Calculated properties

r2SCAN run on tetragonal dimolybdenum boride finished: formation energy = -0.33 eV atom⁻¹ [expt.: formation enthalpy -25.5 kcal/mol (298 K)]
PBEsol run on Ba₂Sr₂AgAuO₄F₂ [Cm], 2:2 superlattice finished: Debye temperature from elastic wave velocities = 178.7 K